The (001) surface of NiFe2Se4 (C2/m) (15.6 Å film) was studied in N12, where its E_vac − E_F equals 4.63 eV.
The (112̄0) surface of Cr₄AuGaC₂ (P6̄m2) (4.3 Å film) was studied in GGA-PBEsol, where its E_vac − E_F equals 4.40 eV.
Within GGA-PBEsol, Ga-site Cd (Cd_Ga) in a sheet of BiSb₂GaSe₆ (1 in 4) (remark: doubtful) is found to have an E_vac − E_F of 5.49 eV.
The (112̄0) surface of SrLaTeSe (R3m) (11.0 Å film) was studied in HSE, where its E_vac − E_F equals 2.24 eV.
Within GGA-PBEsol, the (110) surface of Hf₅Fe₄Zn (P4/mmm) (6.6 Å film) is found to have an E_vac − E_F of 4.32 eV.
Within GGA-PBEsol, the (101̄0) surface of Pt₂AuSn₆ (P3̄1m) (17.3 Å film) is found to have an E_vac − E_F of 4.35 eV.
The (110) surface of TiTaWAl (P4mm) (4.6 Å film) was studied in MS-PBEl, where its E_vac − E_F equals 4.78 eV.
Within N12, the (0001) surface of Ti₃Mo₂ (R3̄m) (9.1 Å film) is found to have an E_vac − E_F of 3.38 eV.
Within BEEF-vdW, the (110) surface of Rh₈Cu (I4/mmm) (5.6 Å film) is found to have an E_vac − E_F of 5.19 eV.
Within HSE, a (110) slab of Au₂Al (about 8 Å thick, with Mg for the outermost Al) (remark: doubtful) is found to have an E_vac − E_F of 4.18 eV.
The (001) surface of Ti₂MoGe₆ (C222) (13.4 Å film) was studied in DFT-LDA, where its E_vac − E_F equals 4.09 eV.
A (110) slab of Sc₄Ru₃Si (about 9 Å thick (on the ordered crystal's own axes), with Os for the outermost Ru) was studied in DFT-LDA, where its E_vac − E_F equals 4.47 eV.
The (110) surface of rutile VO₂ (6.4 Å film) was studied in GGA-PBEsol, where its E_vac − E_F equals 5.25 eV. Experiment gives VO2 (P21/c) a work function of 4.81 eV.
Within GGA-PBEsol, the (010) surface of CoNi₂Se₄ (C2/m) (3.6 Å film) is found to have an E_vac − E_F of 4.78 eV.
Within r²SCAN, the (001) surface of NiAu₂Sn₄ (C2/m) (11.5 Å film) is found to have an E_vac − E_F of 4.57 eV.
Within mBEEF, the (112̄0) surface of LaYSeS (R3m) (4.0 Å film) is found to have an E_vac − E_F of 2.69 eV.